Simulation summary

monoclinic ZrO2 [P21/c], Cl on O's site, site 4e at 0.43 0.17 0.66 by r2SCAN with HSE06 band edges (remark: further charges may be stable) → luminescence band width at 300 K for capture of a hole by the defect with charge 0 0.56 eV
(112̄0) AlCa₃Na₃P₄ surface [P6₃mc, #186], terminated by Na (out of NaCaP), with CaP (out of NaCaP) and NaCaAlP₂ beneath by r²SCAN → surface energy σ 0.63 J/m²
BaGeO₃ (barium germanate) [P2₁2₁2₁, #19], thulium incorporated on the barium sublattice (Tm_Ba) by HSE06 (remark: 4f levels left out) → charge-state transition level (1+/1-) referenced to the VBM 4.19 eV, charge-state transition level (1+/1-) under the CBM 1.30 eV
MnP4 [Cc], (110) surface, ending in half a plane of P over P and P by r²SCAN → vacuum work function 5.19 eV
(001) monoclinic double perovskite strontium yttrium niobate surface, O-terminated, with 2 Sr beneath, from the bulk band edges by r²SCAN → electron affinity χ 0.65 eV
hafnon (hafnium silicate), defect pair of antisite silicon on the hafnium sublattice and antisite silicon on the hafnium sublattice (Si_Hf–Si_Hf) by HSE06 (remark: Si_Hf–Si_Hf(+4) may not be converged; shallow levels aren't counted) → highest stable q 4 e
Mo₂VO₆ [P4₂/mnm, #136] by r2SCAN+U → volume per atom 11.0 Å³/atom
Ni₂Si₀.₅Ge₀.₅O₄ [Fd3̄m, #227], chemically disordered alloy by r2SCAN+U → average Si–O nearest-neighbor distance 1.66 Å, average Ge–O nearest-neighbor distance 1.78 Å